crystal  functional  remark  200 °C forward rate constant, log10(k/s⁻¹)  300 °C forward rate constant, log10(k/s⁻¹)  400 °C forward rate constant, log10(k/s⁻¹)  300 °C reverse rate constant per site at unit coverages, log10(k/s⁻¹)
CH₃C(CH₃)N* dissociation to CH₃C(CH₂)N* + H* at the (321) surface of molybdenum  harmonic transition-state theory on r2SCAN+rVV10//rev-vdW-DF2  the same calculation in rev-vdW-DF2 missed its lab check on barriers  13.0  12.9  12.8  4.4